Relaxed structures from a DFT study of CH3OH adsorbed on Mo(110) precovered with 6.2 O per nm²

They can include metastable forms and reference structures, such as a clean host or a free molecule. Learned potentials proposed many of the starting structures, and made any amorphous part.

A slab (CH4Mo64O8), relaxed in rev-vdW-DF2 with the first 32 atoms held:
77
Lattice="10.9074 0 0 -3.6358 10.2836 0 0 0 25" pbc="T T F"
Mo 0 0 6
Mo 2.727 0 6
Mo 5.454 0 6
Mo 8.181 0 6
Mo -0.909 2.571 6
Mo 1.818 2.571 6
Mo 4.545 2.571 6
Mo 7.272 2.571 6
Mo -1.818 5.142 6
Mo 0.909 5.142 6
Mo 3.636 5.142 6
Mo 6.363 5.142 6
Mo -2.727 7.713 6
Mo 0 7.713 6
Mo 2.727 7.713 6
Mo 5.454 7.713 6
Mo 0.909 1.285 8.226
Mo 3.636 1.285 8.226
Mo 6.363 1.285 8.226
Mo 9.089 1.285 8.226
Mo 0 3.856 8.226
Mo 2.727 3.856 8.226
Mo 5.454 3.856 8.226
Mo 8.181 3.856 8.226
Mo -0.909 6.427 8.226
Mo 1.818 6.427 8.226
Mo 4.545 6.427 8.226
Mo 7.272 6.427 8.226
Mo -1.818 8.998 8.226
Mo 0.909 8.998 8.226
Mo 3.636 8.998 8.226
Mo 6.363 8.998 8.226
Mo -0.91 2.573 10.42
Mo 4.506 2.572 10.427
Mo 0.001 7.707 10.441
Mo 2.738 7.706 10.434
Mo 5.47 7.717 10.436
Mo 8.159 7.712 10.434
Mo 0.003 0.003 10.484
Mo 1.801 2.582 10.466
Mo 7.254 2.582 10.47
Mo 0.895 5.162 10.506
Mo 3.629 5.153 10.496
Mo 6.341 5.154 10.481
Mo 9.077 5.153 10.487
Mo -0.911 10.268 10.495
Mo 1.82 10.274 10.486
Mo 4.549 10.279 10.496
Mo 6.191 1.335 12.63
Mo 8.219 3.8 12.59
Mo -0.979 6.475 12.645
Mo 0.763 1.382 12.653
Mo 3.557 1.362 12.681
Mo 9.039 1.359 12.674
Mo 2.803 3.809 12.668
Mo 5.472 3.774 12.697
Mo -0.053 3.858 12.698
Mo 1.749 6.479 12.713
Mo 4.469 6.511 12.676
Mo 7.245 6.49 12.701
Mo -1.724 9.023 12.651
Mo 1.008 8.981 12.688
Mo 3.747 8.966 12.706
Mo 6.45 8.976 12.698
O 6.805 4.748 13.823
O 0.379 5.481 13.843
O 3.201 5.464 13.835
O -3.081 9.998 13.834
O -0.364 10.012 13.835
O 2.376 10.001 13.833
O 5.074 10.037 13.838
O -2.237 6.499 14.659
H 8.582 5.564 14.956
H -2.146 8.408 15.451
C -2.072 7.379 15.819
H -1.084 7.197 16.262
H 8.029 7.174 16.535

A slab (CH4Mo64O8), relaxed in rev-vdW-DF2 with the first 32 atoms held:
77
Lattice="10.9074 0 0 -3.6358 10.2836 0 0 0 25" pbc="T T F"
Mo 0 0 6
Mo 2.727 0 6
Mo 5.454 0 6
Mo 8.181 0 6
Mo -0.909 2.571 6
Mo 1.818 2.571 6
Mo 4.545 2.571 6
Mo 7.272 2.571 6
Mo -1.818 5.142 6
Mo 0.909 5.142 6
Mo 3.636 5.142 6
Mo 6.363 5.142 6
Mo -2.727 7.713 6
Mo 0 7.713 6
Mo 2.727 7.713 6
Mo 5.454 7.713 6
Mo 0.909 1.285 8.226
Mo 3.636 1.285 8.226
Mo 6.363 1.285 8.226
Mo 9.089 1.285 8.226
Mo 0 3.856 8.226
Mo 2.727 3.856 8.226
Mo 5.454 3.856 8.226
Mo 8.181 3.856 8.226
Mo -0.909 6.427 8.226
Mo 1.818 6.427 8.226
Mo 4.545 6.427 8.226
Mo 7.272 6.427 8.226
Mo -1.818 8.998 8.226
Mo 0.909 8.998 8.226
Mo 3.636 8.998 8.226
Mo 6.363 8.998 8.226
Mo 1.796 2.586 10.415
Mo 4.533 2.563 10.443
Mo 7.285 2.555 10.442
Mo 0 7.716 10.426
Mo 5.419 7.716 10.425
Mo 2.715 0.004 10.47
Mo 5.457 0.001 10.488
Mo 8.174 0.012 10.507
Mo 10.879 0.021 10.485
Mo -0.905 2.567 10.454
Mo -1.809 5.14 10.491
Mo 0.915 5.134 10.494
Mo 3.635 5.13 10.499
Mo 6.362 5.132 10.487
Mo 2.715 7.713 10.464
Mo 8.169 7.729 10.477
Mo 0.925 1.304 12.644
Mo 3.56 1.364 12.577
Mo 7.103 6.478 12.63
Mo -1.761 8.945 12.618
Mo 6.294 1.338 12.702
Mo 0.102 3.838 12.689
Mo 2.825 3.848 12.704
Mo 8.293 3.823 12.704
Mo 5.554 3.852 12.681
Mo -0.964 6.496 12.674
Mo 1.69 6.53 12.654
Mo 4.477 6.5 12.685
Mo 6.396 8.93 12.678
Mo 0.851 9.016 12.692
Mo 3.712 8.961 12.661
Mo 8.994 1.421 12.803
O 4.871 0.379 13.816
O -1.276 4.883 13.838
O 1.46 4.872 13.826
O 4.177 4.88 13.841
O 6.93 4.851 13.838
O -3.173 9.921 13.835
O 7.624 0.276 13.859
O 9.849 1.467 14.932
H 10.361 0.633 15.059
H 8.661 2.806 15.934
H 8.173 1.086 16.142
C 9.021 1.781 16.082
H 9.639 1.731 16.988

A slab (CH4Mo64O8), relaxed in rev-vdW-DF2 with the first 32 atoms held:
77
Lattice="10.9074 0 0 -3.6358 10.2836 0 0 0 25" pbc="T T F"
Mo 0 0 6
Mo 2.727 0 6
Mo 5.454 0 6
Mo 8.181 0 6
Mo -0.909 2.571 6
Mo 1.818 2.571 6
Mo 4.545 2.571 6
Mo 7.272 2.571 6
Mo -1.818 5.142 6
Mo 0.909 5.142 6
Mo 3.636 5.142 6
Mo 6.363 5.142 6
Mo -2.727 7.713 6
Mo 0 7.713 6
Mo 2.727 7.713 6
Mo 5.454 7.713 6
Mo 0.909 1.285 8.226
Mo 3.636 1.285 8.226
Mo 6.363 1.285 8.226
Mo 9.089 1.285 8.226
Mo 0 3.856 8.226
Mo 2.727 3.856 8.226
Mo 5.454 3.856 8.226
Mo 8.181 3.856 8.226
Mo -0.909 6.427 8.226
Mo 1.818 6.427 8.226
Mo 4.545 6.427 8.226
Mo 7.272 6.427 8.226
Mo -1.818 8.998 8.226
Mo 0.909 8.998 8.226
Mo 3.636 8.998 8.226
Mo 6.363 8.998 8.226
Mo 1.796 2.586 10.416
Mo 4.533 2.563 10.443
Mo 7.284 2.555 10.442
Mo 0 7.716 10.426
Mo 5.419 7.716 10.425
Mo 2.715 0.004 10.47
Mo 5.457 0.002 10.488
Mo 8.174 0.012 10.507
Mo 10.879 0.021 10.486
Mo -0.905 2.567 10.454
Mo -1.809 5.14 10.491
Mo 0.915 5.134 10.494
Mo 3.635 5.13 10.499
Mo 6.362 5.132 10.487
Mo 2.715 7.714 10.464
Mo 8.169 7.729 10.477
Mo 0.925 1.304 12.645
Mo 3.56 1.364 12.577
Mo 7.103 6.478 12.629
Mo -1.761 8.945 12.618
Mo 6.294 1.338 12.703
Mo 0.102 3.838 12.689
Mo 2.825 3.848 12.704
Mo 8.293 3.823 12.704
Mo 5.554 3.852 12.681
Mo -0.963 6.496 12.674
Mo 1.69 6.531 12.654
Mo 4.477 6.5 12.685
Mo 6.396 8.93 12.678
Mo 0.852 9.016 12.692
Mo 3.712 8.961 12.661
Mo 8.995 1.421 12.802
O 4.871 0.38 13.816
O -1.276 4.883 13.838
O 1.46 4.872 13.826
O 4.177 4.88 13.841
O 6.93 4.851 13.838
O -3.172 9.92 13.835
O 7.626 0.277 13.86
O 9.854 1.471 14.929
H 10.359 0.633 15.061
H 8.688 2.83 15.929
H 8.173 1.118 16.141
C 9.032 1.8 16.079
H 9.649 1.743 16.985

A slab (CH4Mo64O8), relaxed in rev-vdW-DF2 with the first 32 atoms held:
77
Lattice="10.9074 0 0 -3.6358 10.2836 0 0 0 25" pbc="T T F"
Mo 0 0 6
Mo 2.727 0 6
Mo 5.454 0 6
Mo 8.181 0 6
Mo -0.909 2.571 6
Mo 1.818 2.571 6
Mo 4.545 2.571 6
Mo 7.272 2.571 6
Mo -1.818 5.142 6
Mo 0.909 5.142 6
Mo 3.636 5.142 6
Mo 6.363 5.142 6
Mo -2.727 7.713 6
Mo 0 7.713 6
Mo 2.727 7.713 6
Mo 5.454 7.713 6
Mo 0.909 1.285 8.226
Mo 3.636 1.285 8.226
Mo 6.363 1.285 8.226
Mo 9.089 1.285 8.226
Mo 0 3.856 8.226
Mo 2.727 3.856 8.226
Mo 5.454 3.856 8.226
Mo 8.181 3.856 8.226
Mo -0.909 6.427 8.226
Mo 1.818 6.427 8.226
Mo 4.545 6.427 8.226
Mo 7.272 6.427 8.226
Mo -1.818 8.998 8.226
Mo 0.909 8.998 8.226
Mo 3.636 8.998 8.226
Mo 6.363 8.998 8.226
Mo 1.796 2.586 10.416
Mo 4.533 2.563 10.443
Mo 7.284 2.555 10.442
Mo 0 7.716 10.426
Mo 5.419 7.716 10.425
Mo 2.715 0.004 10.47
Mo 5.457 0.002 10.488
Mo 8.174 0.012 10.507
Mo 10.879 0.021 10.486
Mo -0.905 2.567 10.453
Mo -1.809 5.14 10.491
Mo 0.915 5.134 10.494
Mo 3.635 5.13 10.499
Mo 6.362 5.132 10.487
Mo 2.715 7.714 10.464
Mo 8.169 7.729 10.477
Mo 0.925 1.304 12.645
Mo 3.56 1.364 12.577
Mo 7.103 6.478 12.629
Mo -1.761 8.945 12.618
Mo 6.294 1.338 12.703
Mo 0.102 3.838 12.688
Mo 2.825 3.848 12.704
Mo 8.293 3.824 12.704
Mo 5.554 3.852 12.681
Mo -0.963 6.496 12.674
Mo 1.69 6.531 12.654
Mo 4.478 6.5 12.685
Mo 6.396 8.93 12.678
Mo 0.852 9.016 12.692
Mo 3.713 8.961 12.662
Mo 8.995 1.421 12.801
O 4.871 0.38 13.816
O -1.275 4.883 13.838
O 1.46 4.872 13.826
O 4.178 4.88 13.841
O 6.93 4.851 13.838
O -3.173 9.919 13.835
O 7.626 0.277 13.86
O 9.857 1.471 14.927
H 10.358 0.631 15.061
H 8.702 2.843 15.922
H 8.172 1.136 16.139
C 9.037 1.81 16.076
H 9.653 1.751 16.982

A slab (CH4Mo64O8), relaxed in rev-vdW-DF2 with the first 32 atoms held:
77
Lattice="10.9074 0 0 -3.6358 10.2836 0 0 0 25" pbc="T T F"
Mo 0 0 6
Mo 2.727 0 6
Mo 5.454 0 6
Mo 8.181 0 6
Mo -0.909 2.571 6
Mo 1.818 2.571 6
Mo 4.545 2.571 6
Mo 7.272 2.571 6
Mo -1.818 5.142 6
Mo 0.909 5.142 6
Mo 3.636 5.142 6
Mo 6.363 5.142 6
Mo -2.727 7.713 6
Mo 0 7.713 6
Mo 2.727 7.713 6
Mo 5.454 7.713 6
Mo 0.909 1.285 8.226
Mo 3.636 1.285 8.226
Mo 6.363 1.285 8.226
Mo 9.089 1.285 8.226
Mo 0 3.856 8.226
Mo 2.727 3.856 8.226
Mo 5.454 3.856 8.226
Mo 8.181 3.856 8.226
Mo -0.909 6.427 8.226
Mo 1.818 6.427 8.226
Mo 4.545 6.427 8.226
Mo 7.272 6.427 8.226
Mo -1.818 8.998 8.226
Mo 0.909 8.998 8.226
Mo 3.636 8.998 8.226
Mo 6.363 8.998 8.226
Mo -0.892 2.578 10.437
Mo 1.799 2.592 10.416
Mo 4.531 2.563 10.447
Mo 7.283 2.561 10.435
Mo -0.001 7.711 10.423
Mo 5.426 7.731 10.449
Mo 2.72 0.002 10.466
Mo 5.46 0.001 10.487
Mo 8.189 0.007 10.501
Mo 10.891 0.022 10.491
Mo -1.815 5.132 10.497
Mo 0.909 5.138 10.492
Mo 3.633 5.138 10.499
Mo 6.357 5.125 10.483
Mo 2.708 7.714 10.457
Mo 8.158 7.739 10.486
Mo 3.563 1.361 12.571
Mo 7.095 6.484 12.617
Mo -1.769 8.949 12.603
Mo 3.676 8.935 12.647
Mo 0.889 1.292 12.652
Mo 6.29 1.336 12.7
Mo 8.998 1.335 12.663
Mo 0.081 3.809 12.704
Mo 2.801 3.828 12.71
Mo 5.553 3.847 12.686
Mo 8.272 3.821 12.704
Mo -0.967 6.482 12.671
Mo 1.678 6.515 12.657
Mo 4.433 6.469 12.672
Mo 0.847 9.012 12.695
Mo 6.362 8.846 12.873
O 7.708 0.296 13.816
O 4.877 0.371 13.817
O -1.298 4.883 13.832
O 1.44 4.858 13.832
O 4.165 4.857 13.846
O 6.921 4.855 13.843
O -3.067 9.972 13.854
O 6.068 8.726 15.092
H 6.897 9.146 15.41
H 4.631 7.361 15.626
H 6.313 6.781 15.858
C 5.639 7.645 15.952
H 5.601 8.007 16.989
